Computed values

CCSD(T)//ωB97X-D3(BJ) predicts that gaseous Mo(allyl) (name: (allyl)molybdenum) (remark: not checked against measurements) has a vertical ionization energy of 6.60 eV, an adiabatic ionization energy of 6.07 eV and a vertical electron affinity of 0.63 eV.